Calculated properties

We ran rev-vdW-DF2 on SiH3Cl on Si-terminated NiSi2(111) with 15.6 preadsorbed Si atoms per nm² (1.15 nm² cell) and found that its net Bader charge on the adsorbate is -0.04 e, its work function change on adsorption is -0.18 eV and its highest harmonic wavenumber of the adsorbate is 2192 cm-1.
We ran rev-vdW-DF2 on SiH3 adsorbed on Ni/Si-terminated NiSi(111) precovered with 6.9 Cl per nm² (1.16 nm² cell) and found that its net Bader charge on the adsorbate is 0.19 e, its work function change on adsorption is -0.19 eV and its highest harmonic wavenumber of the adsorbate is 2197 cm-1.
When C2H5 on the (111) surface of iridium precovered with 7.8 CO species per nm² (1.03 nm² cell) is calculated with rev-vdW-DF2 (remark: the layer rearranges into a higher form than its reference, and a lower one may exist), the net Bader charge on the adsorbate is -0.04 e, the work function change on adsorption is -0.26 eV and the highest harmonic wavenumber of the adsorbate is 3062 cm-1.
When Hf(NH2)Br2 on the mixed hafnium/nitrogen-terminated HfN (100) surface is calculated with rev-vdW-DF2, the net Bader charge on the adsorbate is -0.54 e, the work function change on adsorption (one adsorbate per 1.03 nm²) is 0.48 eV and the highest harmonic wavenumber of the adsorbate is 3411 cm-1.
When SiHI2 on Ni-terminated δ-Ni2Si(100) (b < a < c setting) with 15.3 Si nm⁻² preadsorbed (1.05 nm² cell) is calculated with rev-vdW-DF2, the net Bader charge on the adsorbate is -0.20 e, the work function change on adsorption is 0.15 eV and the highest harmonic wavenumber of the adsorbate is 2070 cm-1.
When MoCp2Cl2 adsorbed on Mo(110) precovered with 5.7 CH3 per nm² (1.75 nm² cell) is calculated with rev-vdW-DF2 (remark: an adsorbed state may be short-lived), the net Bader charge on the adsorbate is -1.54 e, the work function change on adsorption is 0.29 eV and the highest harmonic wavenumber of the adsorbate is 3158 cm-1.
When MoO2Cl2 adsorption on GaAs(110) bearing Ga–OH and As–H terminations, one per top atom (coverage 0.74 per nm², intact) is calculated with r2SCAN+rVV10 (remark: the surface is metastable, as it has a lower form; at best metastable, as a reacted form is lower in r2SCAN+rVV10), the net Bader charge on the adsorbate is -0.20 e and the vacuum level shift on adsorption is 0.62 eV.
When SiBr2Cl adsorbed on O-precovered (11.8 nm⁻²) Si-terminated Mo3Si(110) (1.35 nm² cell) is calculated with rev-vdW-DF2 (remark: the surface itself rearranges; the layer rearranges into a higher form than its reference, and a lower one may exist; the layer has a lower arrangement that the search missed), the net Bader charge on the adsorbate is -0.37 e, the work function change on adsorption is -0.14 eV and the highest harmonic wavenumber of the adsorbate is 523 cm-1.
When Co(acac)2 adsorbed on Co/Si-terminated CoSi(100) precovered with 14.1 Si per nm² (1.56 nm² cell, acac: acetylacetonate) is calculated with rev-vdW-DF2 (remark: the surface itself rearranges; an adsorbed state may be short-lived), the net Bader charge on the adsorbate is -1.77 e, the work function change on adsorption is -0.88 eV and the highest harmonic wavenumber of the adsorbate is 3108 cm-1.
When MeOH adsorbed on Ge(111), with one Cl on each top Ge atom (coverage 0.80 per nm², intact) is calculated with r2SCAN+rVV10, the net Bader charge on the adsorbate is -0.01 e and the vacuum level shift on adsorption is 0.22 eV.
We ran rev-vdW-DF2 on RuCl4 adsorbed on Ru/Si-terminated CsCl-type RuSi(110) precovered with 6.2 Cl per nm² (0.97 nm² cell) (remark: the surface itself rearranges; the layer rearranges into a higher form than its reference, and a lower one may exist; an adsorbed state may be short-lived; the search may have missed a lower arrangement of the layer) and found that its net Bader charge on the adsorbate is -1.28 e, its work function change on adsorption is 0.22 eV and its highest harmonic wavenumber of the adsorbate is 335 cm-1.
When RuCp2 adsorbed on fluorinated bixbyite In2O3(111), with 10.1 F per nm² (coverage 0.56 per nm², intact) is calculated with r2SCAN+rVV10 (remark: the gap nearly closes, so it's sensitive to the cell and method; one of several forms of this termination), the net Bader charge on the adsorbate is 0.19 e and the vacuum level shift on adsorption is -0.82 eV.
We ran r2SCAN+rVV10 on MoO2Cl2 on the fully Si–OH terminated Si(111) surface (coverage 0.87 per nm², intact) (remark: the gap nearly closes, so it's sensitive to the cell and method; an idealized termination; at best metastable, as a reacted form is lower in r2SCAN+rVV10; some Bader basins are ill defined) and found that its net Bader charge on the adsorbate is -0.12 e.
We ran r2SCAN+rVV10 on C2H4 adsorbate on F-modified α-cristobalite SiO2(101) (F: 4.9 nm⁻²) (coverage 0.61 per nm², intact) and found that its net Bader charge on the adsorbate is 0.02 e and its vacuum level shift on adsorption is -0.04 eV.
We ran rev-vdW-DF2 on CH3N(CH2)CH2 adsorbed on Al-terminated NiAl(100) and found that its net Bader charge on the adsorbate is -1.55 e, its work function change on adsorption (one adsorbate per 1.0 nm²) is -0.56 eV and its highest harmonic wavenumber of the adsorbate is 3010 cm-1.
When RhH(CO)4 on O-precovered Rh(111) (7.9 O/nm²) (1.01 nm² cell) is calculated with rev-vdW-DF2 (remark: a ligand is bound by another atom than usual; the layer rearranges into a higher form than its reference, and a lower one may exist; an adsorbed state may be short-lived; it may split as it lands; the search may have missed a lower arrangement of the layer), the net Bader charge on the adsorbate is -0.34 e, the work function change on adsorption is -0.16 eV and the highest harmonic wavenumber of the adsorbate is 2065 cm-1.
When AlH(CH3) adsorbed on Al/Sc-terminated Al3Sc(111) precovered with 2.5 Me-amd per nm² (2.03 nm² cell, Me-amd: N,N'-dimethylacetamidinate) is calculated with rev-vdW-DF2, the net Bader charge on the adsorbate is -0.35 e, the work function change on adsorption is 0.10 eV and the highest harmonic wavenumber of the adsorbate is 3005 cm-1.
We ran rev-vdW-DF2 on CH3CH2CH2 adsorbed on Al-terminated D023-ZrAl3(110) and found that its net Bader charge on the adsorbate is -0.74 e, its work function change on adsorption (one adsorbate per 1.47 nm²) is -0.02 eV and its highest harmonic wavenumber of the adsorbate is 3000 cm-1.
When Hf(NMe2)4 adsorbed on β-Si3N4(0001) with 6.0 Cl and 6.0 NH per nm² (coverage 0.67 per nm², intact) is calculated with r2SCAN+rVV10, the net Bader charge on the adsorbate is 0.01 e and the vacuum level shift on adsorption is -0.04 eV.
We ran rev-vdW-DF2 on SiH3 adsorbed on Cl-precovered (9.0 nm⁻²) Si-terminated CoSi2(111) (1.12 nm² cell) (remark: the layer rearranges into a higher form than its reference, and a lower one may exist; may include a further rebuilding of the surface) and found that its net Bader charge on the adsorbate is 0.11 e, its work function change on adsorption is -0.53 eV and its highest harmonic wavenumber of the adsorbate is 2117 cm-1.
When atomic I adsorbed on Si-terminated IrSi(011) (axes b < a < c) precovered with 8.9 Cl per nm² (1.57 nm² cell) is calculated with rev-vdW-DF2, the net Bader charge on the adsorbate is 0.10 e, the work function change on adsorption is -0.13 eV and the highest harmonic wavenumber of the adsorbate is 141 cm-1.
When Al(N(CH3)2)3 adsorbed on Al-terminated RuAl(100) precovered with 1.9 (EtCp) per nm² (1.61 nm² cell) is calculated with rev-vdW-DF2 (remark: the layer rearranges into a higher form than its reference, and a lower one may exist; the layer has a lower arrangement that the search missed; the search may have missed a lower arrangement of the layer), the net Bader charge on the adsorbate is -0.49 e, the work function change on adsorption is -0.04 eV and the highest harmonic wavenumber of the adsorbate is 3046 cm-1.
We ran rev-vdW-DF2 on NH2 adsorbed on Ru(10-15) precovered with 8.9 NH per nm² (1.35 nm² cell) and found that its net Bader charge on the adsorbate is -0.35 e, its work function change on adsorption is -0.14 eV and its highest harmonic wavenumber of the adsorbate is 3422 cm-1.
We ran r2SCAN+rVV10 on HNMe2 adsorbed on bare α-Al2O3(1-102) (coverage 0.82 per nm², intact) and found that its net Bader charge on the adsorbate is -0.01 e and its vacuum level shift on adsorption is -0.66 eV.
When Mo(N(CH3)2)4 adsorbed on Si-terminated tetragonal MoSi2(112) precovered with 19.4 Mo per nm² (1.65 nm² cell) is calculated with rev-vdW-DF2, the net Bader charge on the adsorbate is -0.66 e, the work function change on adsorption is -1.06 eV and the highest harmonic wavenumber of the adsorbate is 3048 cm-1.
We ran rev-vdW-DF2 on SiH2Cl2 adsorbed on Si-terminated PtSi(011) (axes b < a < c) with 5.1 F per nm² adsorbed beforehand (1.58 nm² cell) and found that its net Bader charge on the adsorbate is 0.03 e, its work function change on adsorption is -0.08 eV and its highest harmonic wavenumber of the adsorbate is 2222 cm-1.
When CF2 adsorbed on hydroxylated MgO(111), with 13.1 bridging OH per nm² (coverage 1.09 per nm², intact) is calculated with r2SCAN+rVV10 (remark: at best metastable, as a reacted form is lower in r2SCAN+rVV10), the net Bader charge on the adsorbate is -0.24 e and the vacuum level shift on adsorption is 1.97 eV.
When SiH2CH3 on Si-terminated TaSi2(10-12) with 7.9 preadsorbed CH3O per nm² (1.53 nm² cell) is calculated with rev-vdW-DF2 (remark: the surface itself rearranges; the layer rearranges into a higher form than its reference, and a lower one may exist; an adsorbed state may be short-lived; the layer has a lower arrangement that the search missed; the search may have missed a lower arrangement of the layer; may include a further rebuilding of the surface), the net Bader charge on the adsorbate is -0.25 e, the work function change on adsorption is 0.05 eV and the highest harmonic wavenumber of the adsorbate is 3076 cm-1.
When CH3(ads) on (Al,Rh)-terminated RhAl(110) with Cl preadsorbed at 5.9 nm⁻² (1.01 nm² cell) is calculated with rev-vdW-DF2, the net Bader charge on the adsorbate is -0.18 e, the work function change on adsorption is -0.12 eV and the highest harmonic wavenumber of the adsorbate is 3052 cm-1.
When Al(Me-amd) adsorbed on Al-terminated Ni2Al3(10-11) (Me-amd: N,N'-dimethylacetamidinate) is calculated with rev-vdW-DF2, the net Bader charge on the adsorbate is -2.19 e, the work function change on adsorption (one adsorbate per 1.21 nm²) is -0.41 eV and the highest harmonic wavenumber of the adsorbate is 3000 cm-1.
We ran r2SCAN+rVV10 on acetic acid adsorbed on bare Au(111) (coverage 0.86 per nm², intact) (remark: the real surface's reconstruction is left out) and found that its net Bader charge on the adsorbate is 0.01 e and its work function change on adsorption is -0.73 eV.
We ran rev-vdW-DF2 on Cu(CH3CH(CH3)NC(CH3)NC(CH3)CH3) adsorbed on Al/Cu-terminated θ-CuAl2(101) and found that its net Bader charge on the adsorbate is -2.11 e, its work function change on adsorption (one adsorbate per 1.88 nm²) is -0.64 eV and its highest harmonic wavenumber of the adsorbate is 3150 cm-1.